Within LDA, ZnInGaTe4 [I-4] (remark: doubtful: it includes the strain energy of another functional's geometry) is found to have an energy of mixing from ZnIn2Te4 and ZnGa2Te4 in the I-4 structure of 1.396 meV/atom.